DFT results

Q: What does DFT-LDA give for the Ni$_{Pd}^{0}$ defect in cubic PdNi$_7$ (Fm-3m) (supercell size: 32 atoms)?
A: The density of electronic states g(E) within roughly 0.4 eV on either side of the Fermi level is 1.651 states/eV per atom, the spin polarization ratio near the Fermi energy is -58.13 % and the highest spin moment of any atom is 0.672 μ_B.

Task: estimate the HISS result for a (10-10) film of Rb2AgRhCl6 (about 12 Å thick (on the ordered crystal's own axes), with Cs for the outermost Rb).
Answer: calculated E$_g$ 3.70 eV

Task: estimate the DFT (PBEsol) result for orthorhombic Sc$_2$AsPO$_8$ (Amm2).
Answer: polycrystalline shear modulus in the Voigt-Reuss-Hill approximation 52.81 GPa, Young's modulus (Voigt–Reuss–Hill average) 132.1 GPa, highest Γ-point phonon frequency of the simulation cell 1077 cm-1, mixing energy relative to ScPO$_4$ and ScAsO$_4$ in the Cmcm structure 6.921 meV per atom, ν (Hill average) 0.251 and longitudinal wave speed c$_L$ in a polycrystal 6.591 km/s

Task: estimate the r2SCAN meta-GGA result for a (110)-oriented surface of cubic Ba$_2$ZnIn (Fm-3m) (8.7 Å slab).
Answer: surface formation energy 0.48 J/m²

Q: What does MS-PBEl give for Cu substituting for Zn in Au3Ag2Zn2 (C2/m) (1 in 8)?
A: The density of electronic states g(E) within roughly 0.4 eV on either side of the Fermi level is 0.256 states/eV per atom.

Task: estimate the BEEF-vdW result for the Hf$_{Zr}$ defect in cubic Zr$_6$GaBi (Pm-3) (substituted fraction x = 1/24).
Answer: density of electronic states g(E) within roughly 0.4 eV on either side of the Fermi level 1.245 states/eV per atom

Task: estimate the r2SCAN meta-GGA result for Ni substituting for Co in Mo2IrCo (P4/mmm) (1 in 8).
Answer: energy of substitution -0.26 eV

When Ge (Fd-3m) is measured, the refractive index is 4 (rounded).
Task: estimate the r2SCAN meta-GGA result for hexagonal-diamond Ge (P63/mmc).
Answer: E$_{onset}$ (α = 10 μm⁻¹) 1.821 eV, reflectance at 589 nm 43.92 %, n(589 nm) 4.743, optical extinction coefficient at a wavelength of 589 nm 0.923, n(193 nm) 0.907 and optical extinction coefficient at a wavelength of 193 nm 2.677

Task: estimate the vdW-DF-cx result for a (110)-oriented surface of orthorhombic InGa$_2$Sb$_3$ (Cmc2$_1$) (13.0 Å slab).
Answer: ionization potential (IP) 4.49 eV

Q: What does DFT (PBEsol) give for a (11-20)-oriented surface of rhombohedral IrCo$_2$NiGa$_4$ (R-3m) (10.3 Å slab)?
A: The workfunction is 4.95 eV.

Q: What does r2SCAN meta-GGA give for orthorhombic RuRh$_2$NiAl$_4$ (Amm2)?
A: The density of electronic states g(E) within roughly 0.4 eV on either side of the Fermi level is 0.283 states/eV per atom.

Q: What does BEEF-vdW give for the V$_{Al}^{0}$ defect in tetragonal Fe$_5$GaAl$_2$ (I4/mmm) (supercell size: 32 atoms)?
A: The density of electronic states g(E) within roughly 0.4 eV on either side of the Fermi level is 0.998 states/eV per atom, the spin polarization ratio near the Fermi energy is -37.07 %, the net spin magnetization integrated over the cell is 31.07 μ_B and the highest spin moment of any atom is 2.392 μ_B.